DFT results

Task: estimate the DFT-r2SCAN result for Ti3Fe2Ru (P-3m1, #164).
Answer: r2SCAN square-wire resistivity ρ (w = 8 nm, T = 300 K) 29.0 μΩ-cm